Within r2SCAN on r2SCAN+rVV10 geometries, intact adsorbed ZrCl4 on silanol-terminated α-quartz SiO<sub>2</sub>(0001) slab (geminal SiOH: 9.7 nm⁻²) (θ = 0.70 nm⁻²) is found to have a shift of the vacuum level by the adsorbate (relative to the adsorbate-free surface) of 0.74 eV.

Within r2SCAN on r2SCAN+rVV10 geometries, reacted MeSO3H (split into CH3O3S (with no bond to the surface) and H (on N)) on β-Si3N4(0001) with 6.0 NH2 and 6.0 NH per nm² (coverage 0.67 per nm²) (remark: other products may be lower) is found to have a shift of the vacuum level by the adsorbate (relative to the adsorbate-free surface) of 0.51 eV.

Intact adsorbed AlEt3 on silicon (100) surface (2×1) whose dimers each carry one hydrogen atom and one OH group, with all the groups on the same side of the row (θ = 0.85 nm⁻²) was studied in r2SCAN on r2SCAN+rVV10 geometries, where its shift of the vacuum level by the adsorbate (relative to the adsorbate-free surface) equals 0.61 eV.

Within r2SCAN on r2SCAN+rVV10 geometries, the adsorbed product of the step N-H* + Hf(NMe2)4 → N-Hf(NMe2)3* + HNMe2 on aminated monoclinic HfO2(001), with 3.8 bridging NH2 and 3.8 bridging OH per nm² (coverage 0.95 per nm²) (remark: the surface is metastable, as it has a lower form; the product may have lower forms) is found to have a shift of the vacuum level by the adsorbate (relative to the adsorbate-free surface) of -0.01 eV.

Within r2SCAN on r2SCAN+rVV10 geometries, the adsorbed product of the step HfCl3* → HfCl2* + Cl* (earlier: HfCl4 dissociates at its bond to Cl) on clean α-Al<sub>2</sub>O<sub>3</sub>(0001) surface (θ = 0.73 nm⁻²) (remark: the product may have lower forms) is found to have a shift of the vacuum level by the adsorbate (relative to the adsorbate-free surface) of 1.29 eV.

Within r2SCAN on r2SCAN+rVV10 geometries, the adsorbed product of the step O-H* + SiMe3(NMe2) → O-SiMe3* + HNMe2 on dimer-reconstructed Si<sub>0.5</sub>Ge<sub>0.5</sub>(100) bearing OH on Si and H on Ge in all dimers, in an alternating left-right pattern along the row (θ = 0.82 nm⁻²) (remark: one random arrangement of the alloy; the product may have lower forms) is found to have a shift of the vacuum level by the adsorbate (relative to the adsorbate-free surface) of -0.08 eV.

Within r2SCAN on r2SCAN+rVV10 geometries, intact adsorbed BCl3 on bare a-InGaZnO<sub>4</sub> (θ = 0.86 nm⁻²) (remark: one small patch, and a learned potential made the glass; partly dissociated, with a bond stretched by over 18%; at best metastable, as a reacted form is lower) is found to have a shift of the vacuum level by the adsorbate (relative to the adsorbate-free surface) of 0.03 eV.